SnCd2O4 (space group Pbam, no. 55), Se_Cd, 1 of 8 replaced by r2SCAN+D3(BJ) => substitution energy E_sub 4.11 eV
IrCa4O6 (space group R-3c, no. 167), Nb_Ir, 1 of 4 replaced by rev-vdW-DF2 (remark: doubtful: it includes the strain energy of another functional's geometry) => substitution energy E_sub -5.95 eV
Sn4TiS5Se5 (space group P3m1, no. 156), Br_Se (site 3 of 5), 1 of 15 replaced by DFT-LDA (remark: doubtful: it includes the strain energy of another functional's geometry) => substitution energy E_sub -0.61 eV
ordered In0.5Al0.5P0.625Sb0.375 (space group Pm, no. 6), Ge_P (site 4 of 5), 1 of 10 replaced by PET-OMat-S (machine-learned potential) => substitution energy E_sub 1.11 eV
ordered CdSe0.375Te0.625 (space group Cm, no. 8), Mn_Cd (site 5 of 5), 1 of 16 replaced by DFT (PBEsol) => substitution energy E_sub 0.85 eV
Hg3Se2Cl2 (space group I213, no. 199), P_Se, 1 of 8 replaced by PBEsol+D3(BJ) (remark: doubtful: it includes the strain energy of another functional's geometry) => substitution energy E_sub 2.07 eV
Ti2Gd2O7 pyrochlore, Zr_Gd, 1 of 8 replaced by SevenNet-l3i5 (machine-learned potential) => substitution energy E_sub 0.98 eV
Zr3GeO8 (space group I-42m), P substituting for Ge, 1 in 4 by rev-vdW-DF2 (remark: doubtful: it includes the strain energy of another functional's geometry) => substitution energy E_sub 0.54 eV
Ag3Al5 (space group P-4m2), Cd substituting for Ag (next to 4 Ag and 8 Al), 1 in 12 by AM05 (remark: doubtful: it includes the strain energy of another functional's geometry) => substitution energy E_sub 0.45 eV
WGe2 (space group I4/mmm, no. 139), Bi_W, 1 of 9 replaced by r2SCAN meta-GGA => substitution energy E_sub 4.72 eV
langasite-type Sr3Fe3Si2NbO14, Al_Si, 1 of 6 replaced by HSE06 hybrid DFT (remark: not the ground state) => substitution energy E_sub 3.38 eV
Zn3PtBa (space group I4mm, no. 107), Ag_Zn (5-fold site), 1 of 15 replaced by r2SCAN+SOC => substitution energy E_sub 0.06 eV
AlPt3 (space group I4/mcm, no. 140), Ag_Al, 1 of 8 replaced by r2SCAN meta-GGA => substitution energy E_sub 3.50 eV
ordered Sr0.5Ca0.5Ni2Sn (space group P-6m2, no. 187), In_Sn, 1 of 8 replaced by DFT (PBEsol) => substitution energy E_sub 0.68 eV
In2Pd9Sb (space group P4/mmm, no. 123), Zn_In, 1 of 8 replaced by HSE06 hybrid DFT => substitution energy E_sub 0.86 eV
InSc3S (space group R-3m, no. 166), Bi_In, 1 of 7 replaced by vdW-DF3-opt1 (remark: doubtful: it includes the strain energy of another functional's geometry) => substitution energy E_sub 0.19 eV
CdBa2PoO6 (space group Fm-3m, no. 225), As_Po, 1 of 4 replaced by HSE06 hybrid DFT (remark: doubtful: it includes the strain energy of another functional's geometry) => substitution energy E_sub -0.35 eV
cubic ZnO2, As_Zn, 1 of 16 replaced by r2SCAN+rVV10 => substitution energy E_sub 4.41 eV
wolframite-type WMgO4, In_W, 1 of 4 replaced by r2SCAN+rVV10 => substitution energy E_sub 9.22 eV
Ir8Mn (space group I4/mmm, no. 139), Ru_Ir (next to 10 Ir and 2 Mn), 1 of 24 replaced by optPBE-vdW (remark: doubtful: it includes the strain energy of another functional's geometry) => substitution energy E_sub -0.02 eV
ordered In0.5Ga0.5P0.25As0.75 (space group Amm2, no. 38), Ti_In, 1 of 8 replaced by DFT (PBEsol) => substitution energy E_sub 0.21 eV
Mg2Mo3O8 (space group P63mc), Te substituting for Mg (4-fold site), 1 in 4 by HSE06 hybrid DFT (remark: doubtful: it includes the strain energy of another functional's geometry) => substitution energy E_sub 8.83 eV
SnCu2Au2 (space group P4/mbm, no. 127), Pb_Sn, 1 of 6 replaced by r2SCAN+SOC (remark: doubtful: it includes the strain energy of another functional's geometry) => substitution energy E_sub 0.32 eV
BaPd2Al (space group R-3m), Zn substituting for Al, 1 in 8 by vdW-DF3-opt2 (remark: doubtful: it includes the strain energy of another functional's geometry) => substitution energy E_sub 0.59 eV
Cd5Hg3Se4Te4 (space group Pm), P substituting for Te (site 1 of 4), 1 in 8 by PET-OMat-S (machine-learned potential) => substitution energy E_sub 1.29 eV
Au3Zn (space group P-6m2), Ag substituting for Zn, 1 in 9 by PET-OMAD-S (machine-learned potential) => substitution energy E_sub 0.36 eV
B-type Y2O3, Sc_Y (site 1 of 3), 1 of 18 replaced by DFT (PBEsol) => substitution energy E_sub 0.47 eV
ordered PtS0.2Se0.8Te (space group P3m1, no. 156), Br_Se (site 4 of 4), 1 of 12 replaced by r2SCAN meta-GGA (remark: doubtful: it includes the strain energy of another functional's geometry) => substitution energy E_sub 0.19 eV
MgYAuCu (space group F-43m), Ni substituting for Au, 1 in 8 by HSE06 hybrid DFT => substitution energy E_sub 1.20 eV
ordered GaP0.125As0.875 (space group I-42m, no. 121), Sn_Ga (next to 3 As and 1 P), 1 of 16 replaced by PET-MAD-S 1.6+D3(BJ) (machine-learned potential) => substitution energy E_sub 0.93 eV
Sc7Y (space group Fm-3m, no. 225), La_Y, 1 of 4 replaced by r2SCAN meta-GGA => substitution energy E_sub 0.04 eV
GaZn2AuBa (space group I4mm, no. 107), Hf_Ba, 1 of 5 replaced by DFT-LDA => substitution energy E_sub 1.39 eV